DFT results

At the DFT (r2SCAN) level, BaOsF6 (R-3) shows an avg. spin mag. moment per Os (own + induced) of 2 μ_B. At the DFT (r2SCAN) level, CaPtGa2 (Cmcm) shows a hyperbolic bandwidth of 0.00 eV and an average interband ε₂ between 800 and 2500 nm of 27.